Task: estimate the r2SCAN result for the O–N complex (OP–NP) in zinc-blende InP (charge +1).
Answer: net atomic charge from Bader analysis for one In atom 1.6 Å from the center of the defect 0.98 e, mean Bader charge on 4 In atoms at 3.1 Å from the defect centre 0.97 e, mean Bader charge on 2 P atoms at 3.3 Å from the defect centre -0.83 e, net atomic charge from Bader analysis for one P atom 3.6 Å from the center of the defect -0.82 e, net atomic charge from Bader analysis for one In atom 4.2 Å from the center of the defect 1.00 e and net atomic charge from Bader analysis for one In atom 4.3 Å from the center of the defect 0.94 e